Calculated properties

compound, space group, case, functional, result
Ge2SiSn, P-4m2, +2.4% uniaxial strain along [001], GFN1-xTB (tight binding), "energy relative to the unstrained cell 2.617 meV/atom; uniaxial stress, positive in tension 1.404 GPa"
hexagonal-diamond germanium, P63/mmc, +3.6% shear strain between [11-20] and [0001], GGA-PBE, energy relative to the unstrained cell 3.460 meV/atom; shear stress 1.287 GPa
SSeZn2, P3m1, "+4.5% biaxial strain in the (0001) plane, other dimensions held", Stillinger-Weber (force field), "energy relative to the unstrained cell 46.22 meV/atom; mean in-plane stress, positive in tension 7.253 GPa"
BiCuP2Se6, P-31c, -0.75% uniaxial strain along [11-20], PBE+D3(BJ), "energy relative to the unstrained cell 0.232 meV/atom; uniaxial stress, positive in tension -0.396 GPa"
AlN4Sc3, Pmmm, -0.75% biaxial strain in the (100) plane, r²SCAN, "energy relative to the unstrained cell 2.165 meV/atom; mean in-plane stress, positive in tension -4.004 GPa"
Hg3Mg3SSe5, Cm, +1.5% biaxial strain in the (001) plane, PET-OMat-S (machine-learned potential), "energy relative to the unstrained cell 3.115 meV/atom; mean in-plane stress, positive in tension 1.176 GPa"
HfSe4Zr, -, "2D sheet, +0.8% biaxial strain in its plane", PET-OMat-S (machine-learned potential), "energy relative to the unstrained cell 1.245 meV/atom; mean in-plane stress, positive in tension 0.594 N/m"
NaPO3 (sodium metaphosphate), R-3c, -1.5% biaxial strain in the (0001) plane, SevenNet-0 (machine-learned potential), "energy relative to the unstrained cell 1.368 meV/atom; mean in-plane stress, positive in tension -1.022 GPa"
As5GaIn4, Imm2, +1.5% shear strain between [010] and [100], r²SCAN, energy relative to the unstrained cell 0.408 meV/atom; shear stress 0.316 GPa
Pb5SeTe4, R-3m, -4.5% uniaxial strain along [11-20], LDA, "energy relative to the unstrained cell 11.88 meV/atom; uniaxial stress, positive in tension -2.624 GPa"
CsLuS2O8, C2/m, +1.5% biaxial strain in the (100) plane, PBE+D3(BJ), "energy relative to the unstrained cell 1.333 meV/atom; mean in-plane stress, positive in tension 0.716 GPa"
Al7As4Sb3, R3m, "-4.5% biaxial strain in the (0001) plane, other dimensions held", MACE-MPA-0+D3(BJ) (machine-learned potential), "energy relative to the unstrained cell 59.39 meV/atom; mean in-plane stress, positive in tension -9.213 GPa"